DFT results

## Ti-alloyed polar Pca2₁ Hf0.5Zr0.5O2 with Ti on 6.25% of cation sites, clamped to the polar phase's (001) plane at -2% biaxial strain, in its own lowest orientation, one quasi-random Hf15Zr15Ti2O64 cell
r2SCAN+rVV10 results
mean Bader charge of Ti: 2.35 e
mean Bader charge of Hf: 2.73 e
mean Bader charge of Zr: 2.69 e
mean Bader charge of O: -1.34 e

## polar orthorhombic (Pca21) HfO2 with Ti on 6.25% of the cation sites, (111) film at +3% biaxial strain, one quasi-random Hf30Ti2O64 cell
r2SCAN+rVV10 results
mean Bader charge of Ti: 2.36 e
mean Bader charge of Hf: 2.73 e
mean Bader charge of O: -1.36 e

## Ti-alloyed polar Pca2₁ ZrO2 with Ti on 6.25% of cation sites, (111) film at 0% biaxial strain, one quasi-random Zr30Ti2O64 cell
r2SCAN+rVV10 results
mean Bader charge of Ti: 2.35 e
mean Bader charge of Zr: 2.69 e
mean Bader charge of O: -1.33 e

## non-polar orthorhombic (Pbcn) Hf0.5Zr0.5O2 with Ti on 6.25% of the cation sites, stress-free, one quasi-random Hf15Zr15Ti2O64 cell
r2SCAN+rVV10 results
mean Bader charge of Ti: 2.38 e
mean Bader charge of Hf: 2.74 e
mean Bader charge of Zr: 2.70 e
mean Bader charge of O: -1.35 e